Computed values

r2SCAN predicts that the Cu2Sb-type manganese aluminum germanide (1 0 0) surface (P4/nmm) (9.6 Å slab) has a net magnetization of 0.9 Bohr magnetons per atom.
PBEsol predicts that Sc5Al2InN8 (Cmm2) has a formation energy of -1.5 eV/atom.
PBE gives the point defect F$_{O}$ (next to 1 Ga and 3 Sc) in Ga$_{2}$InScO$_{6}$ (P$\bar{3}$m1) (substituted fraction x = 1/18) a lattice constant a of 3.359 Å, a lattice constant c of 12.17 Å, an average distance from the dopant site to its 4 nearest neighbors of 2.274 Å and a volume change per atom of 2.072 %.
PBEsol gives a neutral Ni vacancy in ZrNi2 (Fd-3m) (24-atom cell) an average nearest-neighbor outward relaxation at the defect site of -0.033 Å and a largest atomic shift in the host crystal of 0.035 Å.
PBEsol predicts that a slab cut parallel to the (100) plane of NbTiO$_{4}$ (~10 Å slab cut parallel to {110} of the tetragonal parent structure, with Se occupying the outermost O sites) has a work function φ of 5.1 eV.
r2SCAN gives Br substituting for Te (next to 1 Mo and 2 Re) in MoReS2Te2 (Imm2) (1 in 8) a density of states within about 0.4 eV of the Fermi energy of 0.312 states/eV per atom.
PBE predicts that the neutral point defect Va$_{Cl}$ (5-fold site) in Suzuki-type MgLi$_{6}$Cl$_{8}$ (Fm$\bar{3}$m) (30-atom supercell, referenced to the pure elements) (remark: doubtful: it includes the strain energy of another functional's geometry) has an E$_{f}$ of 4.4 eV.
vdW-DF-cx gives the (010) surface of Na2SeO4 (Fddd) (7.8 Å film) (remark: doubtful: it includes the strain energy of another functional's geometry) a surface energy per unit area of 0.6 J m⁻².